First-principles data

Task: estimate the vdW-DF-C09 result for MnSi in P213 (on the lattice of WSi).
Answer: calculated energy band gap 0.00 eV

Task: estimate the PBE0 result for Cu2HgTiS4 in I-42m.
Answer: calculated energy band gap 1.98 eV